formula; symmetry; system; method; remark; E_surf [J/m²]
foordite (SnNb₂O₆); -; (31-1) surface; r²SCAN; -; 0.70
CaTi₂O₅(021) surface; Cmcm; -; r²SCAN; -; 0.89
Cs₄P₂Se₉(021) surface; C2/c; -; r2SCAN+rVV10; -; 0.25
LiBC(0001) surface; P6₃/mmc; alternative slab cut; r²SCAN; may be polar; 2.09
Sb₂TeSe₂(401) surface; C2/m; -; r2SCAN+rVV10; -; 0.23
Sr₂CuGa₇(113) surface; P4mm; -; r²SCAN; -; 0.89
TiW₇(10-11) surface; R-3m; -; r2SCAN+rVV10; -; 4.13
TiNi₆Ga(001) surface; P4/mmm; -; r²SCAN; -; 2.23